amorphous Al2O3 with 7.2 OH per nm², O atom (in a molecule with no bond to the surface; bonded to H and C; donating an H bond to O) of intact adsorbed CF3COOH, coverage 0.90 per nm²
functional: PBEsol ΔSCF on r2SCAN+rVV10 geometries
remark: its lab check passed, but had no case like this; one small patch, and a learned potential made the glass; the surface is metastable, as it has a lower form; at best metastable, as a reacted form is lower
binding energy Eb of the oxygen 1s level with respect to the vacuum level of the surface without adsorbates (calibrated to one measured line): 538.47 eV
ΔBE(O 1s) vs. the substrate peak: 2.43 eV

dehydrated a-SiO2 surface carrying free OH groups (1.4 per nm²) alongside strained, exposed Si atoms, surface O atom (bonded to Si, and to C of the adsorbate; 0.2 Å below the adsorbate-free surface's top heavy atom) beside reacted acetone (inserted into a surface Si-O bond), adsorbate coverage of 0.69 per nm²
functional: r2SCAN ΔSCF on r2SCAN+rVV10 geometries
remark: its lab check passed, but had no case like this; one small patch, and a learned potential made the glass; the surface is metastable, as it has a lower form; other products may be lower
binding energy Eb of the oxygen 1s level with respect to the vacuum level of the surface without adsorbates (calibrated to one measured line): 537.95 eV
ΔBE(O 1s) vs. the substrate peak: -0.22 eV
initial-state part of BE(O 1s) − BE(substrate O 1s): -0.19 eV
O 1s XPS shift due to final-state effects, measured from the substrate's own peak: -0.03 eV

bare (110)-oriented molybdenum surface, O atom (in CH2O; bonded to C, and to 2 Mo of the surface) of the adsorbed product of the step OMe* → H2C=O* + H* (earlier: OMe is adsorbed alone), adsorbate coverage of 0.89 per nm²
functional: RPBE ΔSCF on r2SCAN+rVV10 geometries
remark: the product may have lower forms
oxygen 1s electron binding energy below the Fermi level after calibration against a single experimental peak: 531.26 eV

bare (110)-oriented tungsten surface, O atom (in C6H5CoO; bonded to C, and to 2 W of the surface) of reacted CoCp(CO)2 (split into C6H5CoO (on W) and CO (on W)), adsorbate coverage of 0.88 per nm²
functional: PBEsol ΔSCF on r2SCAN+rVV10 geometries
remark: its lab check passed, but had no case like this; other products may be lower
oxygen 1s electron binding energy below the Fermi level after calibration against a single experimental peak: 531.44 eV